Task: estimate the vdW-DF3-opt2 result for ordered MgS₀.₅Te₀.₅ (space group P3m1) (-2% strain applied along the [0001] axis).
Answer: volume 27.6 Å³/atom

Q: What does EV93 give for CdNaRbS₂ (space group I4̄m2)?
A: The calculated band gap is 2.20 eV.

Task: estimate the GGA-PBEsol result for AlIn₂Sc₂N₅ (space group R3m).
Answer: mean electron effective mass 0.59 m_e

Q: What does r2SCAN+D3(BJ) give for IO2F (space group Cc) (+2% biaxial strain in the (010) plane) (remark: doubtful: it relaxed to a cell whose proportions differ from the given one's by over 8%)?
A: The energy relative to the unstrained cell is 1.486 meV/atom and the mean in-plane stress, positive in tension is 0.725 GPa.

Q: What does GGA-PBEsol give for SnHfO₄ (space group Cmmm) ((001)-plane biaxial strain: -1.5%)?
A: The lowest optical phonon at the zone centre (negative if imaginary) is 97.77 cm⁻¹, the mean lattice thermal conductivity at 300 K is 28.84 W/(m K) and the mean lattice thermal conductivity at 300 K with a single isotope of each element is 29.32 W/(m K).

Task: estimate the r²SCAN result for PdNiTi₂ (space group P4mm).
Answer: volume 14.5 Å³/atom

Task: estimate the HSE result for AlAu (space group P6₃/mmc) (constrained to the AuSn lattice).
Answer: calculated band gap 0.00 eV
When unstrained AlAu (phase not stated) is measured, the band gap is 0 eV (metallic, no gap).

Q: What does r²SCAN give for Ba₃AsBr₃ (space group Pm3̄m) (remark: doubtful)?
A: The static dielectric constant is 11.4.

Q: What does rSCAN give for Ti2Mo2CN3 (space group Imm2)?
A: The density of states within about 0.2 eV of the Fermi level is 0.562 states/eV per atom.

Task: estimate the SCAN result for AlAgPtW (space group F4̄3m).
Answer: density of states within about 0.2 eV of the Fermi level 1.119 states/eV per atom and mean Fermi velocity 2.008 10⁵ m/s

Task: estimate the G0W0+BSE result for PbK₂Br₄ (space group C2/m).
Answer: binding energy of the lowest direct exciton 0.726 eV, energy of the lowest bright exciton 3.771 eV and refractive index at 589 nm with excitons 1.990

Task: estimate the r2SCAN+SOC result for TiHf₂N (space group Cmmm).
Answer: density of states within about 0.2 eV of the Fermi level 0.583 states/eV per atom and mean Fermi velocity 3.139 10⁵ m/s

Task: estimate the r²SCAN result for CuZrGeSi (space group P4/nmm).
Answer: density of states within about 0.2 eV of the Fermi level 0.387 states/eV per atom

Task: estimate the r2SCAN-L result for RhLaP (space group P6̄m2).
Answer: density of states within about 0.2 eV of the Fermi level 0.672 states/eV per atom and mean Fermi velocity 4.088 10⁵ m/s

Q: What does rev-vdW-DF2 give for Zr₂Hf (space group P6/mmm) (-1.5% biaxial strain in (0001), no Poisson relaxation) (remark: without LO-TO splitting)?
A: The highest zone-center phonon frequency is 177 cm-1.

Task: estimate the rVV10 result for germanium diselenide (GeSe₂) (space group R3̄m).
Answer: volume 23.5 Å³/atom